Simulation summary

Crystal  Space group  Case  Functional  Remark  Top optical phonon [cm-1]
CdInAsTe  #160  -  SevenNet-0+D3(BJ) (machine-learned potential)  without LO-TO splitting  193
V3NbNi2  #123  -  r²SCAN  without LO-TO splitting  250
Rb2KNF6  #225  -  PET-MAD-S 1.6 (machine-learned potential)  without LO-TO splitting  482
CoPtNi3Al3  #99  -  MACE-MPA-0 (machine-learned potential)  without LO-TO splitting  341
Rb2K2AgAuSb2  #6  -  PET-MAD-S 1.6 (machine-learned potential)  without LO-TO splitting  189
Cu2CdSiSe4  #121  -  GGA-PBEsol  without LO-TO splitting  402
La4PdIrSn8  #8  -  PET-OMat-S (machine-learned potential)  without LO-TO splitting  211
CB4Cl6O  R3m  at 1.5 GPa  rVV10  without LO-TO splitting  2118
ordered MgSi0.25Ge0.75N2  #81  -  PET-OMAD-S (machine-learned potential)  without LO-TO splitting  836
Ta2Ru4NiRh  P4/mmm  -  SevenNet-0 (machine-learned potential)  without LO-TO splitting  201
Ir5Al  #123  -  r²SCAN  without LO-TO splitting  339
HgCu2SbS4  #121  -  PET-MAD-S 1.6 (machine-learned potential)  without LO-TO splitting  276
TeAsI  #12  -  vdW-DF3-opt1  without LO-TO splitting  210
ordered Cs1.5Rb0.5KSb  #156  -  PET-MAD-S 1.6 (machine-learned potential)  without LO-TO splitting  113
Ti2Ir3CuSi4  #115  -  PET-OMat-S (machine-learned potential)  without LO-TO splitting  444
CoNi5Si6  #25  -  GGA-PBEsol  without LO-TO splitting  427
SrCaV2O7  #5  -  PET-OMAD-S (machine-learned potential)  without LO-TO splitting  898
CuMg3O4  #166  -  SevenNet-0 (machine-learned potential)  without LO-TO splitting  577
Ga7PAs2Sb4  R3m  -  PET-OMAD-S (machine-learned potential)  without LO-TO splitting  338
HgZn3S3Se  P3m1  -  WC  without LO-TO splitting  338
Ga2B2NAs3  Amm2  -  GGA-PBEsol  without LO-TO splitting  678
LaGa2  #191  -1% [1-100] uniaxial strain  SG4  without LO-TO splitting  254
rock salt yttrium monotelluride  #225  -  r²SCAN  without LO-TO splitting  169
TaMoCo5Cu  #123  -  GGA-PBEsol  without LO-TO splitting  267
InGa5B2P8  R3m  -  PET-OMat-S (machine-learned potential)  without LO-TO splitting  706
C22H8NiO6S12  #14  1.5 GPa  r2SCAN+D3(BJ)  without LO-TO splitting  3248
Fe4PdMn4  I4/mmm  -  SevenNet-l3i5 (machine-learned potential)  without LO-TO splitting  326
Mg3La3Pt2Li  #189  -  PET-OMat-S (machine-learned potential)  without LO-TO splitting  374
strontium orthoplumbate  #14  -  MACE-MPA-0 (machine-learned potential)  without LO-TO splitting  611
MoNi5Si6  #99  -  r²SCAN  without LO-TO splitting  434
ZnPb4S2Se3  #119  -  SevenNet-l3i5 (machine-learned potential)  without LO-TO splitting  229
RbZnBi  P4/nmm  -  LDA  without LO-TO splitting  168